DFT results

Task: estimate the r²SCAN+rVV10 result for tetragonal Hf0.5Zr0.5O2:Se (P42/nmc), 1.56% anion-site substitution (fully relaxed Hf16Zr16O63Se supercell, one special quasi-random structure) (remark: the tetragonal cell is distorted, and is tetragonal only on average).
Answer: Hf effective coordination number 6.4, mean bond length at Hf sites 2.132 Å, Zr effective coordination number 6.2, mean bond length at Zr sites 2.136 Å, O effective coordination number 3.2 and mean bond length at O sites 2.135 Å

Task: estimate the r²SCAN+rVV10 result for orthorhombic Pca2₁ Hf0.5Zr0.5O2 (epitaxial constraint: polar phase (101), biaxial strain +2%, orientation of lowest energy for this phase, 1 SQS, Hf16Zr16O64).
Answer: Hf effective coordination number 6.7, mean bond length at Hf sites 2.144 Å, Zr effective coordination number 6.7, mean bond length at Zr sites 2.155 Å, O effective coordination number 3.4 and mean bond length at O sites 2.149 Å

Task: estimate the r²SCAN+rVV10 result for tetragonal HfO2 (P42/nmc) doped with nitrogen on 3.12% of the anion sites, charge-balanced by oxygen vacancies on 1.56% of the O sites (epitaxially constrained to the polar phase's -2% biaxially strained (001) plane, in its own most stable orientation, Hf32O61N2 cell) (remark: the tetragonal cell is distorted, and is tetragonal only on average).
Answer: Hf effective coordination number 6.6, mean bond length at Hf sites 2.125 Å, O effective coordination number 3.4, mean bond length at O sites 2.127 Å, N effective coordination number 3.9 and mean bond length at N sites 2.143 Å